Simulation summary

At the r2SCAN meta-GGA level, Zn2SeS (space group P3m1) ((4,4) superlattice) shows a hole effective mass (harmonic mean over directions) of 0.422 m₀.
According to DFT (PBE), Sc2AlN3 (space group Immm) has a volume per atom of 10.6 Å3/atom.
At the MACE-MPA-0 (machine-learned potential) level, TiCrN2 (space group P4/nmm) ((2,2) superlattice) (remark: not the ground state) shows a Voigt–Reuss–Hill shear modulus of 96.32 GPa, a Young's modulus E in the Hill approximation of 248.8 GPa, a Voigt-Reuss-Hill Poisson ratio ν_VRH of 0.291, a polycrystalline longitudinal elastic wave velocity vl of 7.492 km s⁻¹, an aggregate shear-wave velocity VS of 4.064 km s⁻¹ and an elastic-constant Debye temperature TD of 646.6 K.
At the MACE-MPA-0 (machine-learned potential) level, In2MnAlO6 (space group P-3m1) ((2,2) superlattice) shows a Voigt–Reuss–Hill shear modulus of 67.40 GPa, a Young's modulus E in the Hill approximation of 178.5 GPa, a Voigt-Reuss-Hill Poisson ratio ν_VRH of 0.324, a polycrystalline longitudinal elastic wave velocity vl of 6.704 km s⁻¹, an aggregate shear-wave velocity VS of 3.418 km s⁻¹ and an elastic-constant Debye temperature TD of 501.8 K.
According to HSE06@PBE, a sheet of InTe (two layers, turned 180°, Te over a hollow) has a calculated lowest direct bandgap of 1.525 eV.
At the r2SCAN meta-GGA level, ScNbRuFe (space group P4mm) shows a net magnetization of 0.07 Bohr magnetons per atom.
At the DFT (PBEsol) level, GaBP2O8 (space group P-4) ((1,1) superlattice) shows a Voigt–Reuss–Hill shear modulus of 28.00 GPa, a Young's modulus E in the Hill approximation of 67.93 GPa, a Voigt-Reuss-Hill Poisson ratio ν_VRH of 0.213, a polycrystalline longitudinal elastic wave velocity vl of 5.063 km s⁻¹, an aggregate shear-wave velocity VS of 3.058 km s⁻¹ and an elastic-constant Debye temperature TD of 433.7 K.
According to DFT-LDA, Ba2TeSe (space group P4/mmm) (3 + 3 superlattice) has a hole effective mass (harmonic mean over directions) of 0.396 m₀.